Simulation summary

formula & symmetry & case & method & remark & net spin moment of the cell [μB] & largest spin moment on one atom [μB] \\
\hline
rhombohedral BiFeO3 & R3c & neutral O interstitial, 30-atom cell & PBE & - & 0.003 & 3.690 \\
half-Heusler TiPtGe & F-43m & Bi substituting for Ge, 1 in 8 & PBE & doubtful: the moment doesn't fit the electron count, so bands are partly filled on this k-mesh & 0.545 & 0.061 \\
Al₂InO₆Sc & R3 & neutral vacancy on the indium sublattice, cell size N_atoms = 40 & PBE & - & 3 & 0.444 \\
O₅SbTa & Amm2 & tungsten atom occupying an antimony lattice site, 1 of 4 replaced & r²SCAN & doubtful & 0.405 & 0.151 \\